- clean W(110), MoCl5 adsorbed on a full inhibitor layer of phenol (bound by phenol → C6H5O* + ½ H2; 2.7 per nm²), less one molecule per cell,, 1.48 nm² periodic slab, gas held at 10 Pa: transition-state theory on rev-vdW-DF2//r2SCAN+rVV10 (remark: not checked against measurements; with estimated vibrations) lg θeq for molecular adsorption at 400 °C, with no reactions considered 0.0
- methylated amorphous SiO2 (a model of SiOCH), with 2.8 Si-CH3 and 1.4 OH per nm², carrying the product of O-H* + Mo(C6H6)2 → O-Mo(C6H6)(C6H6·H)*, H2 adsorbed, 1.45 nm² periodic slab, gas held at 10 Pa: transition-state theory on optB88-vdW//r2SCAN+rVV10 (remark: not checked against measurements; one patch of a glass that a learned potential made; the slab may have a lower form) lg θeq for molecular adsorption at 250 °C, with no reactions considered -7.4
- amorphous Si3N4 with 4.3 NH2 and 4.3 NH per nm², HfCl4 adsorbed on a full inhibitor layer of (3-aminopropyl)triethoxysilane (bound by APTES → SiC9H22NO3* + H*; 1.7 per nm²), 1.16 nm² cell, gas at 10 Pa: transition-state theory on r2SCAN+rVV10 (remark: not checked against measurements; one patch of a glass that a learned potential made; the reference layer relaxed to a lower form; the slab has a lower form; with estimated vibrations) lg θeq for molecular adsorption at 250 °C, with no reactions considered 0.0
- wz-CoO(0001) with 5.7 bridging OH nm⁻², as a model of the native oxide on cobalt, bis(dimethylamino)dimethylsilane adsorbed, 1.40 nm² periodic slab, gas held at 10 Pa: transition-state theory on rev-vdW-DF2//r2SCAN+rVV10 (remark: not checked against measurements; includes a rearrangement of the surface; this method nearly closes the oxide's gap) lg θeq for molecular adsorption at 250 °C, with no reactions considered -11.9
- clean Rh(111), bis(ethylcyclopentadienyl)ruthenium adsorbed on a full inhibitor layer of (dimethylamino)trimethylsilane (bound by SiMe3(NMe2) → SiC5H14N* + ½ H2; 2.0 per nm²), less one molecule per cell,, 0.99 nm² periodic slab, gas held at 10 Pa: transition-state theory on optB88-vdW//r2SCAN+rVV10 (remark: not checked against measurements; crowded by its periodic images; its electronic state is in doubt; r2SCAN+rVV10's magnetism here may be an artefact; with estimated vibrations) lg θeq for molecular adsorption at 250 °C, with no reactions considered -3.4
- clean Cu(111), dicarbonyl(cyclopentadienyl)(ethyl)ruthenium adsorbed on a full inhibitor layer of butanethiol (bound by BuSH → C4H9S* + ½ H2; 6.1 per nm²), less one molecule per cell,, 1.48 nm² periodic slab, gas held at 10 Pa: transition-state theory on rev-vdW-DF2//r2SCAN+rVV10 (remark: not checked against measurements; with estimated vibrations) lg θeq for molecular adsorption at 250 °C, with no reactions considered -10.4
- hydroxylated monoclinic HfO2(-111) surface with 2.3 terminal and 2.3 bridging OH groups per nm², HfCl4 adsorbed on a full inhibitor layer of aniline (bound by aniline + OH* → C6H6N* + H2O; 4.6 per nm²), 1.31 nm² periodic slab, gas held at 10 Pa: transition-state theory on HSE06-D3(BJ)//r2SCAN+rVV10 (remark: not checked against measurements; with estimated vibrations) lg θeq for molecular adsorption at 250 °C, with no reactions considered -9.0
- amorphous Al2O3 with 7.2 F per nm², bis(ethylcyclopentadienyl)ruthenium adsorbed on a full inhibitor layer of aniline (bound by aniline → aniline*; 0.9 per nm²), 1.11 nm² cell, gas at 10 Pa: transition-state theory on r2SCAN+rVV10 (remark: not checked against measurements; one patch of a glass that a learned potential made; the slab has a lower form; with estimated vibrations) lg θeq for molecular adsorption at 250 °C, with no reactions considered -6.6
- clean Ru(0001), tetrakis(dimethylamido)hafnium adsorbed on a full inhibitor layer of 1,3-diisopropylimidazol-2-ylidene (bound by IiPr → C9H15N2* + ½ H2; 1.9 per nm²), 1.57 nm² periodic slab, gas held at 10 Pa: transition-state theory on optB88-vdW//r2SCAN+rVV10 (remark: not checked against measurements; with estimated vibrations) lg θeq for molecular adsorption at 250 °C, with no reactions considered -7.0
- clean (100)-oriented TiN surface, (ethylcyclopentadienyl)(pyrrolyl)ruthenium adsorbed on a full inhibitor layer of acetic acid (bound by AcOH → C2H3O2* + ½ H2; 5.6 per nm²), 1.78 nm² periodic slab, gas held at 10 Pa: transition-state theory on rev-vdW-DF2//r2SCAN+rVV10 (remark: not checked against measurements; its electronic state is in doubt; with estimated vibrations) lg θeq for molecular adsorption at 250 °C, with no reactions considered -10.4
- bare Co(0001), MoCl5 adsorbed on a full inhibitor layer of butylphosphonic acid (bound by BuPO3H2 → PC4H10O3* + ½ H2; 5.4 per nm²), 1.47 nm² cell, gas at 10 Pa: transition-state theory on optB88-vdW//r2SCAN+rVV10 (remark: not checked against measurements; the adsorbed precursor is ionized, so this holds only at about one per cell; with estimated vibrations) lg θeq for molecular adsorption at 400 °C, with no reactions considered -6.3
- OH-terminated disordered RuO2 layer on Ru(0001) at 3.8 OH/nm², modelling native ruthenium oxide, bis(ethylcyclopentadienyl)ruthenium adsorbed on a full inhibitor layer of butylphosphonic acid (bound by BuPO3H2 + OH* → PC4H10O3* + H2O; 3.8 per nm²), less one molecule per cell,, 1.57 nm² periodic slab, gas held at 10 Pa: transition-state theory on rev-vdW-DF2//r2SCAN+rVV10 (remark: not checked against measurements; its electronic state is in doubt; one patch of a glass that a learned potential made; the reference layer relaxed to a lower form; with estimated vibrations) lg θeq for molecular adsorption at 250 °C, with no reactions considered -7.7